DFT results

Mg1 Se5 Zn4 in P3m1, trigonal
functional: HISS
computed band gap by HISS: 2.94 eV
computed excess of the least direct gap over the band gap by HISS: 0.00 eV

N1 Sn2 Ti6 in P3̄m1, trigonal
functional: r2SCAN
bulk modulus: 131 GPa

Al4 C5 Hf2 in R3̄m, rhombohedral
functional: r2SCAN
formation energy: -0.53 eV/atom

Mn4Ru3Ga2 in P-1, (01-1) surface
functional: r2SCAN
work function: 3.81 eV

Ga1 In7 P8 S8 Zn8 in R3m, rhombohedral
functional: B3LYP
formation energy: -0.66 eV/atom

Ag1 Au1 Ba4 O6 in Cmcm, orthorhombic
functional: r2SCAN
static dielectric constant: 16.5

Co4 Ga3 Ti1 in Im3̄m, cubic, (110) surface plane
functional: r2SCAN
remark: on the TiCo2Ga side of (110), O next to Ti, H to Co and Ti
barrier to splitting adsorbed H2O in r2SCAN: 0.45 eV
transition-state energy for splitting H2O in r2SCAN: -0.51 eV
energy of H2O's fragments side by side in r2SCAN: -1.67 eV

Pt5 Ti2 V1 in Ibam, orthorhombic, (021) surface plane
functional: r2SCAN
work function: 4.77 eV

Bi1 In3 Te2 in I4/mmm, tetragonal
functional: RPBE
remark: on (110)
double layer's capacitance in RPBE: 14.4 μF/cm²
potential of zero charge in RPBE: -0.54 V

ilmenite-type CuVO₃ in R3̄, rhombohedral
functional: a learned potential, on slabs that it relaxed and DFT didn't
mean surface energy of the equilibrium shape, from slabs that a learned potential relaxed and DFT didn't: 0.72 J/m²
share of the equilibrium shape on its main form of face, from slabs that a learned potential relaxed and DFT didn't: 58 %
flatness of the equilibrium shape, from slabs that a learned potential relaxed and DFT didn't: 1.447
elongation of the equilibrium shape, from slabs that a learned potential relaxed and DFT didn't: 1
sphericity of the equilibrium shape, from slabs that a learned potential relaxed and DFT didn't: 0.91

Cu3GeSe4 in I-42m
functional: r2SCAN
density: 5.70 g/cm³
energy above competing phases: -15 meV/atom
cohesive energy: 3.52 eV/atom
states at Fermi level: 0.52 per eV per atom

Lu2RuAl4Ge2 in I4/mmm
functional: r2SCAN
volume: 18.5 Å³/atom